Calculated properties

formula, system, theory, remark, transition level above valence band of bixbyite In2O3 (+4/+2) [eV]
C on O's site near the interface of amorphous Al2O3 on bixbyite In2O3(001), 6.2 Å into the bixbyite In2O3 from interface 1, TASK, one site in one model; a nearby site is lower; a lower state of another sort isn't counted; includes a wider rearrangement of the stack; an unsure charge correction; the same calculation in HSE06 missed its lab check, 1.76